formula & space group & method & result & experimental value \\
\hline
Ga4Co2Fe & P4/mmm & DFT-r2SCAN & density 8.13 g/cm³; energy above competing phases 53 meV/atom; cohesive energy 3.78 eV/atom; states at Fermi level 0.29 per eV per atom & - \\
beta-B2O3 & - & DFT-r2SCAN & density 3.10 g/cm³; energy above competing phases 11 meV/atom; cohesive energy 6.71 eV/atom & density 3.11 g/cm³ (B2O3-II); B2O3 (phase not stated): cohesive energy 3145.7 kJ/mol, or 6.5206 eV per atom (298 K, standard enthalpy of atomisation) \\
Bi4OTe3IF3 & R-3m & r2SCAN+rVV10 & density 7.36 g/cm³; energy above competing phases 114 meV/atom; cohesive energy 3.19 eV/atom & - \\
Mn5Si3-type Cr5Si3 & - & DFT-r2SCAN & density 5.72 g/cm³; energy above competing phases -23 meV/atom; cohesive energy 4.15 eV/atom; states at Fermi level 0.52 per eV per atom & density 5.71 g/cm³ (hexagonal, stabilized by C, N or O) \\
Sn2Zn5Pt3 & P63mc & DFT-r2SCAN & density 11.12 g/cm³; energy above competing phases 102 meV/atom; cohesive energy 3.47 eV/atom; states at Fermi level 0.25 per eV per atom & - \\
PtBeSe3 & Pm & r2SCAN+rVV10 & density 6.50 g/cm³; energy above competing phases 191 meV/atom; cohesive energy 4.07 eV/atom & - \\
Rb5CsTe3 & Pnma & DFT-PBEsol & density 3.60 g/cm³ & - \\
InScBa3Sb4 & Pmn21 & DFT-r2SCAN & density 4.94 g/cm³; cohesive energy 3.60 eV/atom & - \\
YZr2Te3 & P63/mmc & r2SCAN+rVV10 & density 7.11 g/cm³; energy above competing phases 127 meV/atom; cohesive energy 5.11 eV/atom; states at Fermi level 0.56 per eV per atom & - \\
TiInN2 & P3 & DFT-r2SCAN & density 6.16 g/cm³; energy above competing phases 69 meV/atom; cohesive energy 5.13 eV/atom & - \\
Si2Bi2Se & P2/m & r2SCAN+rVV10 & density 6.69 g/cm³; energy above competing phases 55 meV/atom; cohesive energy 3.59 eV/atom; states at Fermi level 0.10 per eV per atom & - \\
HfP2Se7 & C2 & r2SCAN+rVV10 & density 4.32 g/cm³; energy above competing phases 44 meV/atom; cohesive energy 3.74 eV/atom & - \\